transition-state theory on HSE06-D3(BJ)//r2SCAN+rVV10 with a ωB97M-V cluster correction predicts that the etch step (*O)3Si(CH3) + HCl(g) → (*O)3SiCl + CH4(g) (HCl replacing CH3) on (101)-oriented α-cristobalite SiO$_2$ with 4.9 single surface silanol groups per square nanometer (1.63 nm² cell) (remark: r2SCAN+rVV10 missed its lab check on barriers) has a log10 of the rate constant of crossing the barrier in s⁻¹ (from the adsorbed state, 25 °C) of -25.1, a log10 of the rate constant of crossing the barrier in s⁻¹ (from the adsorbed state, 250 °C) of -9.0 and a log10 of the rate constant of crossing the barrier in s⁻¹ (from the adsorbed state, 600 °C) of -0.4. transition-state theory on rev-vdW-DF2//r2SCAN+rVV10 gives the etch step (*Ge)2GeI2 → the surface without it + GeI2(g) (GeI2 leaving; once the site has reacted with 1 HI) on Ge(111) whose top-layer Ge atoms each carry one H (1.25 nm² cell) (remark: r2SCAN+rVV10 missed its lab check on barriers; the products lie above the transition state; the saddle may be that of another motion) a log10 of the rate constant of crossing the barrier in s⁻¹ (25 °C) of -1.1, a log10 of the rate constant of crossing the barrier in s⁻¹ (250 °C) of 5.4 and a log10 of the rate constant of crossing the barrier in s⁻¹ (600 °C) of 8.9. transition-state theory on r2SCAN+rVV10 gives the etch step (*N)3Si(NH2) + HF(g) + NH3(g) → (*N)3SiF + NH3(g) + NH3(g) (HF replacing NH2, with NH3 as the proton's relay) on amorphous Si$_3$N$_4$ slab bearing 4.3 NH$_2$ and 4.3 NH per square nanometer of surface (at the Si that starts bonded to N at 1.73, N at 1.73, N at 1.79 and N at 1.79 Å, whose 1.73 Å bond breaks, 1.16 nm² cell) (remark: this method missed its lab check on barriers; a proton is already shared or passed in the adsorbed state; its edge-sharing tetrahedra may be unusually reactive; one patch of a glass that a learned potential made; one site of one small amorphous model; the surface is metastable, as it has a lower form) a log10 of the rate constant of crossing the barrier in s⁻¹ (from the adsorbed state, 25 °C) of -6.4, a log10 of the rate constant of crossing the barrier in s⁻¹ (from the adsorbed state, 250 °C) of 1.9 and a log10 of the rate constant of crossing the barrier in s⁻¹ (from the adsorbed state, 600 °C) of 6.3.